{"formula": "initially bare Al(110), then modified (added Cl: 4.4 per nm²)", "case": "recoil ejection of Al from the surface, kick along the outward normal to the Al atom, which has 7 Al-Al and 2 Al-Cl bonds to the surface and lies 2.12 Å below the highest atom, 0.90 nm² cell at 0 K, one trajectory after a recoil of 10.26 eV", "xc": "r²SCAN molecular dynamics", "net upward shift of the aluminum atom 6.36 fs into the trajectory [angstrom]": 0.54, "net upward shift of the aluminum atom 13.4 fs into the trajectory [angstrom]": 1.07, "net upward shift of the aluminum atom 21.08 fs into the trajectory [angstrom]": 1.50, "net upward shift of the aluminum atom 34.41 fs into the trajectory [angstrom]": 2.01, "net upward shift of the aluminum atom 50.57 fs into the trajectory [angstrom]": 2.51, "net upward shift of the aluminum atom 68.32 fs into the trajectory [angstrom]": 3.02}
{"formula": "hydroxylated α-Al2O3(0001), with 15.3 bridging OH per nm²", "case": "reaction O-H* + Sn(OMe)4 → O-Sn(OMe)3* + MeOH (first ligand exchange), 1.37 nm² cell", "xc": "rev-vdW-DF2//r²SCAN+rVV10", "remark": "r2SCAN+rVV10 missed its lab check on barriers; the path ends above the lowest product, and the step's own rise may be far lower", "overall energy barrier including desorption (largest rise from any state to a subsequent one) [eV]": 0.81}